Computed values

Task: estimate the transition-state theory on r²SCAN+rVV10 result for the reaction [C4H9S]* + Ru(tmm)(CO)3 → [C4H9S]Ru(tmm)(CO)2* + CO (Ru(tmm)(CO)3 = tricarbonyl(trimethylenemethane)ruthenium) at a full inhibitor layer of butanethiol (bound by BuSH → C4H9S* + ½ H2; 6.1 per nm²) on bare Co(0001) slab (A = 1.47 nm², P = 10 Pa) (remark: not checked against measurements; from a constrained structure, not a true saddle; with estimated vibrations).
Answer: log₁₀ of the Arrhenius prefactor for the surface reaction starting from the adsorbed state, in s⁻¹, at 250 °C 12.5 and log10 of the forward rate constant from the adsorbed state (s⁻¹) at 250 °C -56.8

Task: estimate the transition-state theory on r²SCAN+rVV10 result for the reaction O-[C8H11O2Si]* + HfCl4 → O-HfCl3* + [C8H11O2Si]Cl at a full inhibitor layer of trimethoxy(phenyl)silane (bound by SiPh(OMe)3 + H* → SiC8H11O2* + CH4O; 2.1 per nm²), less one molecule per cell, on non-crystalline SiO2 with 4.1 surface OH groups per square nanometer (A = 1.45 nm², P = 10 Pa) (remark: not checked against measurements; one patch of a glass that a learned potential made; the reference layer relaxed to a lower form; the slab has a lower form; with estimated vibrations).
Answer: log₁₀ of the Arrhenius prefactor for the surface reaction starting from the adsorbed state, in s⁻¹, at 250 °C 13.1 and log10 of the forward rate constant from the adsorbed state (s⁻¹) at 250 °C -9.8

Task: estimate the transition-state theory on r²SCAN+rVV10 result for the reaction Hf(MeCp)2Me(OMe) → Hf(MeCp)2(OMe)* + Me* (Hf(MeCp)2Me(OMe) = methoxo(methyl)bis(methylcyclopentadienyl)hafnium) at a full inhibitor layer of acetic acid (bound by AcOH → C2H3O2* + ½ H2; 7.4 per nm²), less one molecule per cell, on bare W(110) slab (A = 1.48 nm², P = 10 Pa) (remark: not checked against measurements; from a constrained structure, not a true saddle; the inhibitors move aside, over an unknown barrier; with estimated vibrations).
Answer: log₁₀ of the Arrhenius prefactor for the surface reaction starting from the adsorbed state, in s⁻¹, at 250 °C 9.7 and log10 of the forward rate constant from the adsorbed state (s⁻¹) at 250 °C -26.9

Task: estimate the transition-state theory on r²SCAN+rVV10 result for the reaction [C5H14NSi]* + Mo(NMe2)4 → NMe2* + [C5H14NSi]Mo(NMe2)3* (Mo(NMe2)4 = tetrakis(dimethylamido)molybdenum) at a full inhibitor layer of (dimethylamino)trimethylsilane (bound by SiMe3(NMe2) → SiC5H14N* + ½ H2; 2.0 per nm²) on bare Mo(110) slab (A = 1.54 nm², P = 10 Pa) (remark: not checked against measurements; an unconfirmed saddle; with estimated vibrations).
Answer: log₁₀ of the Arrhenius prefactor for the surface reaction starting from the adsorbed state, in s⁻¹, at 250 °C 9.4 and log10 of the forward rate constant from the adsorbed state (s⁻¹) at 250 °C -6.7

Task: estimate the transition-state theory on r²SCAN+rVV10 result for the reaction [C5H7O2]* + AlMe2(OiPr) → Me* + [C5H7O2]AlMe(OiPr)* (AlMe2(OiPr) = isopropoxodimethylaluminium) at a full inhibitor layer of acetylacetone (enol) (bound by Hacac + OH* → C5H7O2* + H2O; 3.6 per nm²) on non-crystalline Al2O3 with 7.2 surface OH groups per square nanometer (A = 1.11 nm², P = 10 Pa) (remark: not checked against measurements; a higher saddle may lie on the way; an unconfirmed saddle; one patch of a glass that a learned potential made; the slab has a lower form; with estimated vibrations).
Answer: log₁₀ of the Arrhenius prefactor for the surface reaction starting from the adsorbed state, in s⁻¹, at 250 °C 13.1 and log10 of the forward rate constant from the adsorbed state (s⁻¹) at 250 °C -9.3

Task: estimate the transition-state theory on r²SCAN+rVV10 result for the reaction Ru(EtCp)(dmpd) → Ru(EtCp)* + dmpd* (Ru(EtCp)(dmpd) = (2,4-dimethylpentadienyl)(ethylcyclopentadienyl)ruthenium) at a full inhibitor layer of butanethiol (bound by BuSH → C4H9S* + ½ H2; 5.6 per nm²), less one molecule per cell, on clean (100)-oriented TiN surface (A = 1.78 nm², P = 10 Pa) (remark: not checked against measurements; from a constrained structure, not a true saddle; its electronic state is in doubt; the inhibitors move aside, over an unknown barrier; the reference layer relaxed to a lower form; with estimated vibrations).
Answer: log₁₀ of the Arrhenius prefactor for the surface reaction starting from the adsorbed state, in s⁻¹, at 250 °C 13.6 and log10 of the forward rate constant from the adsorbed state (s⁻¹) at 250 °C -68.4

Q: What does transition-state theory on r²SCAN+rVV10 give for the reaction O-H* + PH3 → O-PH2* + H2 on amorphous Si2N2O (1.7 NH2/nm², 3.4 OH/nm², 3.4 NH/nm²) (A = 1.18 nm², P = 10 Pa) (remark: this method missed its lab check on sticking probabilities; its edge-sharing tetrahedra may be unusually reactive; one patch of a glass that a learned potential made; the slab has a lower form; with estimated vibrations)?
A: The log₁₀ of the Arrhenius prefactor for the surface reaction starting from the adsorbed state, in s⁻¹, at 250 °C is 11.2 and the log10 of the forward rate constant from the adsorbed state (s⁻¹) at 250 °C is -14.6.

Q: What does transition-state theory on r²SCAN+rVV10 give for the reaction O-H* + Ru(EtCp)(NC4H4) → O-Ru(NC4H4)* + EtCpH (Ru(EtCp)(NC4H4) = (ethylcyclopentadienyl)(pyrrolyl)ruthenium) on OH-terminated a-WO3 (4.1 OH/nm²) as a model for tungsten native oxide (A = 1.46 nm², P = 10 Pa) (remark: this method missed its lab check on sticking probabilities; a lower path may exist; one patch of a glass that a learned potential made; with estimated vibrations)?
A: The log₁₀ of the Arrhenius prefactor for the surface reaction starting from the adsorbed state, in s⁻¹, at 250 °C is 13.2 and the log10 of the forward rate constant from the adsorbed state (s⁻¹) at 250 °C is -2.0.